First-principles data

Formula & Symmetry & System & Method & Remark & Base-10 logarithm of the solid solubility of argon at 100 °C in atoms per matrix atom & Base-10 logarithm of the solid solubility of argon at 400 °C in atoms per matrix atom & Base-10 logarithm of the solid solubility of argon at 800 °C in atoms per matrix atom \\
\hline
PtAl2 & Fm-3m, no. 225 & interstitial Ar atom, Ar_Pt plus the displaced Pt atom, 1 bar Ar atmosphere, compound formation excluded & PBEsol on rescaled r2SCAN geometries & not checked against measurements; the lowest interstitial has a host atom off its site, which may take a high barrier to reach; in the undisturbed crystal it would dissolve less, bind to vacancies much more strongly and perhaps move faster & -66.8 & -39.6 & -26.9 \\